First-principles data

Si-site C complexed with F in the vicinity of the interface between SiO₂ and basal-plane 4H-SiC, depth 3.2 Å in the 4H-SiC, SiO₂ on Si-face (0001), interface 1 | HSE06 (remark: one site in one model; its depth differs with its charge; this method missed its lab check) | C1̄3 Fermi contact hyperfine constant A_iso of the most spin-polarized atom, charge state 0: 105.0 MHz
O interstitial near the Al₂O₃/4H-SiC(0001) interface, 0.4 Å into the amorphous Al2O3 from interface 2, the C face, (000-1), of 4H-SiC against Al2O3, bonded to 3 Si at charge +2, bonded to 2 Al + 1 C at charge -2 | HSE06 (remark: one site in one model; the defect moves or rebonds away from this site; its depth differs with its charge; this method missed its lab check) | C1̄3 Fermi contact hyperfine constant A_iso of the most spin-polarized atom, charge state +1: 78.1 MHz